r2SCAN ΔSCF on HSE06 geometries predicts that an In atom (bonded to 5 O at 2.07 to 2.29 Å; 4.8 Å into the amorphous InGaZn4O7 from the interface) in a stack of amorphous HfO$_2$ film on amorphous InGaZn$_4$O$_7$ (remark: atoms' shifts narrowly missed their lab check; one small model of the interface) has an In 3d CLS vs. mean BE inside a-InGaZn$_4$O$_7$ of 0.19 eV.
PBE0-D3(BJ) predicts that gaseous Ti(NMe2)4(SMe2) has a shortest Ti-N bond in the coordination sphere of the central atom of 1.890 Å, a longest titanium-nitrogen distance from centre to ligand of 1.923 Å, a coordination bond length Ti-S, central atom to ligand of 4.396 Å, a q(Ti) of the central atom, IAO of 1.32 e and a net Bader charge on the Ti center of 2.12 e.
transition-state theory on rev-vdW-DF2//r2SCAN+rVV10 gives HfCl4 adsorbed on a full inhibitor layer of (dimethylamino)trimethylsilane (bound by SiMe3(NMe2) → SiC5H14N* + ½ H2; 2.0 per nm²) on bare Co(0001) (1.47 nm² cell) (remark: not checked against measurements; it binds more strongly between the inhibitors; with estimated vibrations) an Arrhenius parameter E$_a$ of molecular desorption at 250 °C of 0.43 eV, a log10 of the first-order rate constant for molecular desorption in s⁻¹ at 150 °C of 11.3, a log10 of the first-order rate constant for molecular desorption in s⁻¹ at 250 °C of 12.3 and a log10 of the first-order rate constant for molecular desorption in s⁻¹ at 350 °C of 13.0.
r²SCAN gives migration of the Au interstitial in carbon (Fd$\bar{3}$m) (path: the lowest for long-range travel, charge -1) (remark: this method missed its lab check) a migration energy E$_m$ at ΔV/V$_0$ = -1.5% (hydrostatic) of 7.652 eV, a migration energy E$_m$ at ΔV/V$_0$ = +1.5% (hydrostatic) of 7.544 eV, a migration energy at -2% biaxial strain in the (001) plane for the most favorable orientation of 7.572 eV, a migration energy at +2% biaxial strain in the (001) plane for the most favorable orientation of 7.340 eV, an E$_m$ under [110] uniaxial stress at -1% strain (most favourable orientation) of 7.395 eV and an E$_m$ under [110] uniaxial stress at +1% strain (most favourable orientation) of 7.340 eV.
ωB97M-V//r2SCAN+rVV10 gives the reaction Si-H* + SiCl4 → Si-SiCl3* + HCl on Si(110), with one H on each top Si atom (1.25 nm² cell) (remark: r2SCAN+rVV10 missed its lab check on barriers) a reaction barrier from the adsorbed state of 3.08 eV and a ΔE‡ relative to the separated reactants of 2.71 eV.
r²SCAN predicts that Al$_{0.75}$Sc$_{0.25}$N (wurtzite), Ca content 2.08% and Hf content 2.08% of cation sites (zero external stress, random alloy modelled by one Al$_{34}$Sc$_{12}$HfCaN$_{48}$ SQS) (remark: not checked against measurements) has a lattice parameter a of 3.246 Å and a c-axis lattice constant of 5.034 Å.
PBE0-D3(BJ) on r2SCAN+rVV10 geometries gives the reaction Si-O + H2O → Si-OH + H-O of one molecule with one Si-O bond in glassy MgSiO$_3$ (at one 1.6 Å bond of the attacked SiO4 unit, selected for low transition-state energy, the leaving O bound to 1 Si and 3 Mg at 116°, 118° and 139° from the bond) (remark: a learned potential made the glass; the attacked bond doesn't fully break) a calculated band gap E$_g$ at Γ for the transition structure of 6.11 eV and a calculated E$_g$(Γ) of the product cell of 6.09 eV.
RPBE on rescaled r2SCAN geometries gives a freestanding NW (wire axis ∥ [110], D = 0.63 nm) of tantalum (Im$\bar{3}$m) (8 atoms per unit cell, T = 300 K, transport along the wire axis) (remark: not checked against measurements; functionals differ widely on its moments; its moments gain little, and may vanish with more k-points) a Sharvin conductance of 4.63 G₀, a ballistic conductance per unit cross-sectional area of 1.14 ×10¹⁵ S/m², an area-normalized ballistic conductance relative to bulk of 0.676 and a ratio of electrical conductivity to that of the bulk for a common constant relaxation time of 0.495.
r2SCAN+rVV10 gives vacancy-compensated Sc-doped Pca2₁ Hf$_{0.5}$Zr$_{0.5}$O$_2$, Sc on 6.25% of cation sites and vacancies on 1.56% of O sites (biaxially strained (0%) (111) film, single Hf$_{15}$Zr$_{15}$Sc$_2$O$_{63}$ SQS, coherent polarization reversal through the tetragonal structure) a volume per cation at the transition state of 33.42 Å^3 and a calculated E$_g$ (at the transition state) of 4.33 eV.
rev-vdW-DF2//r2SCAN+rVV10 predicts that the ligand transfer F* + Si(CH3)3(NMe2) → NMe2* + SiF(CH3)3, which hands NMe2 to a top Hf atom (originally bonded to 5 F and 1 O) on amorphous HfO2 with 6.7 F per nm² (1.19 nm² cell) (remark: not checked against measurements; one patch of a glass that a learned potential made; the product has a lower form; the surface is metastable, as it has a lower form) has an energy of the separated products relative to the separated reactants of 0.02 eV and an E$_{des}$ of the gaseous product of 0.31 eV.
r2SCAN-D4//ωB97X-D3(BJ) predicts that the gas-phase reaction HF + Si(NH2)4 → NH3 + SiF(NH2)3 (second reactant: a molecular model of an amino group; surface modeled: silicon nitride) (remark: not checked against measurements) has a H(products) − H(reactants) at 298 K of -97.3 kJ mol⁻¹.
a collision-limit estimate on r2SCAN-D4//PBE0-D3(BJ) gives the gas-phase reaction Ti(OMe)3(OiPr) → Ti(OMe)2(OiPr) + OMe (remark: not checked against measurements) an upper-bound log10 k(p→∞) at 200 °C, with k in s⁻¹ of -23.4, an upper-bound log10 k(p→∞) at 300 °C, with k in s⁻¹ of -15.8 and an upper-bound log10 k(p→∞) at 400 °C, with k in s⁻¹ of -10.4.
LAK on r2SCAN+rVV10 geometries predicts that Nb-doped 2H-WSe$_2$ (P63/mmc, 12.5% of W sites substituted, 2.0×10²¹ cm⁻³) (bulk layered host at its undoped r2SCAN+rVV10 lattice constants, regularly spaced neutral dopants, without spin-orbit effects) (remark: the same calculation in HSE06 missed its lab check; the sampled k-points may miss some valleys) has an optical effective mass m*$_{opt}$ of the dopant-free host with as many holes and a uniform neutralizing background of 0.886 m_e and an unscreened plasma energy E$_p$ of the host crystal with the same hole density compensated by jellium instead of dopant ions of 1.77 eV.
r2SCAN+rVV10 gives wurtzite AlN with 25% In on the cation sublattice, the In atoms occupying only every other basal plane (relaxed lattice, Al$_{36}$In$_{12}$N$_{48}$ simulation cell) a √(C$_{33}$^D/ρ) of 9.12 km/s.
B2GP-PLYP-D3(BJ)//ωB97X-D3(BJ) gives the gas-phase dissociative ionization e⁻ + Al(vinyl)2 → Al(vinyl)⁺ + C2H3 + 2 e⁻ (remark: not checked against measurements) a thermochemical threshold at 0 K of 10.02 eV.
r2SCAN ΔSCF on r2SCAN+rVV10 geometries gives a Hf atom (in C6H20HfLaN3O2; bonded to O and 3 N) of the adsorbed product of the step La-O-H* + Hf(NMe2)4 → La-O-Hf(NMe2)3* + HNMe2 (earlier: LaCp3 binds at O-H and loses Cp as CpH, then H2O replaces the grafted group's Cp with OH, releasing CpH (twice)) on low-cristobalite SiO$_2$ (101) facet terminated by single silanols at 4.9/nm² (adsorbate coverage of 0.61 per nm²) (remark: not checked against measurements; the product may have lower forms; less sure, as electrons probably drifted into a level that the hole pulls down; less sure for a transition metal in a compound) a Hf 4f7/2 core-level shift referenced to Hf bound to 4 N in gaseous TDMAH of 0.41 eV and a final-state (screening) part of the Hf 4f7/2 shift (relative to Hf bonded to 4 N in gaseous Hf(NMe2)4) of -0.40 eV.
r²SCAN gives an O atom (bonded to 1 In, 1 Ga and 1 Zn; 3.45 Å from the defect) at interstitial H (charge +1; as a hydroxyl; nearest metals In at 2.4 Å, In at 2.6 Å, Ga at 2.9 Å, Ga at 3.0 Å and Zn at 3.2 Å) in low-density amorphous InGaZnO$_4$ (5.24 g/cm³) (remark: such values missed their lab check; a learned potential made the glass) a C_Q(¹⁷O) of 5.09 MHz and a quadrupolar asymmetry of 0.33.
ωB97M-V/SMD//B3LYP-D4 gives the aqueous cleavage of the Si-O bond of SiF3-OSiF3 (a cluster model of SiO2) by acid hydrolysis with H3O⁺ (3 further explicit waters, etchant at 1 mol/L, an alternative to the lowest path found, associative path) (remark: this method missed its lab check; the vibrations don't confirm a saddle; probably too high, as the hydronium must stay beside the bond) a Gibbs free energy barrier at 25 °C (largest rise from the reactants or any preceding minimum) of 67.1 kJ mol⁻¹.
optB88-vdW//rev-vdW-DF2 gives SiH$_2$N(CH$_3$)$_2$ dissociation into N(CH$_3$)$_2$ and SiH$_2$ on the Si-terminated (011) surface of MnP-type RhSi (lattice axes b < a < c) (remark: not checked against measurements) a surface reaction energy ΔE, each adsorbate in its own cell of 0.52 eV.
PBE0-D3(BJ) predicts that the gas-phase reaction P(NHtBu)3 → P(NH2)(NHtBu)2 + Me2C=CH2 has an absolute value of the TS imaginary frequency of 1055 1/cm, a transition-state C-H bond length (bond being broken) of 1.713 Å, a transition-state N-C bond length (bond being broken) of 1.565 Å and a N···H separation in the TS structure for the nascent bond of 1.141 Å.
ωB97M-V/SMD//B3LYP-D4 with 12 explicit outer waters gives aqueous [Ru(HO2)2(H2O)4]²⁺ (octahedral, singlet, ligand bound by 2 O, protonated at O ×2; ligand, in any protonation state: peroxide) a total intrinsic atomic orbital (IAO) charge on the outer waters of 0.76 e.
transition-state theory on r2SCAN-D4//PBE0-D3(BJ) predicts that the gas-phase reaction SiH3Cl + HF → SiH3F + HCl (remark: not checked against measurements; the barrier from the reactants' complex may be much higher) has a common logarithm of the pseudo-unimolecular rate constant in s⁻¹ at 200 °C with the co-reactant at 100 Pa of -6.6, a common logarithm of the pseudo-unimolecular rate constant in s⁻¹ at 300 °C with the co-reactant at 100 Pa of -4.8 and a common logarithm of the pseudo-unimolecular rate constant in s⁻¹ at 400 °C with the co-reactant at 100 Pa of -3.5.
GGA-PBEsol gives the 8-formula-unit SrTiO$_3$ perovskite supercell with 5 Ca substituted for Sr (single quasirandom supercell, fully relaxed at zero pressure, Pm phase, pseudocubic lattice parameters a ≤ b ≤ c) (remark: the same calculation in r2SCAN+rVV10 missed its lab check; the perovskite cell's tilts and polarity may come from its cation order; the cell is polar, so this may be a frozen ferroelectric's response; omits the quantum motion that keeps real SrTiO3 non-polar) a soft-mode frequency along the a axis of 70 1/cm, a soft-mode frequency (E ∥ b) of 79 1/cm, a soft-mode wavenumber along c of 97 1/cm, a ratio of the soft-mode dielectric strength to the ionic permittivity along a of 0.94, a b-axis soft-mode contribution normalized to the b-axis ionic dielectric constant of 0.20 and a proportion of the ionic dielectric response along c arising from the soft phonon of 0.13.
r2SCAN+rVV10 predicts that Al on the Hf sublattice paired with a missing O atom at the 180° ferroelectric domain wall on (010) in polar orthorhombic (Pca2₁) HfO$_2$ (DW with no tetragonal-mode reversal or polar-layer shift, charge state +1, complex at (0, 0, 0) and (-0.25, -0.25, 0.25) of the nonpolar parent, 3-coordinate O site, 53 Å² of DW per complex) (remark: not checked against measurements; uncorrected for its images' field, which can attract the wall) has an abs(ΔE) between the two domains of 0.056 eV.